First-principles data

Within DFT (LDA), HfTiMo<sub>2</sub>O<sub>10</sub> (space group P-1) is found to have a calculated electronic band gap of 2.19 eV.